First-principles data

crystal  system  method  remark  free-surface segregation energy from its most stable form, which pushes one Co off its site into an interstice, in bulk CoSi2 (negative if bound) (solute on the CoSi2 fracture surface) [eV]
interstitial F at the coincidence interface of Si-terminated CoSi2(111) with β-Si3N4(0001)  0.49 nm² of interface per solute atom, surface cell ratio 4:1, relative rotation 0°, residual Si3N4 strain -1.2% / -1.2%  r²SCAN  not checked against measurements; an idealized interface, with no sites tried inside the Si3N4; depends on the coverage, as the cell is narrow; may not be fully relaxed; the fracture surfaces are metastable  -3.30